DFT results

Si7C [C2/m, No. 12], neutral Si vacancy defect (site 1 of 7), supercell of 32 atoms by GFN1-xTB (tight binding) -> near-Fermi-level density of states (DOS, window half-width ≈ 0.4 eV) 0.251 states/eV per atom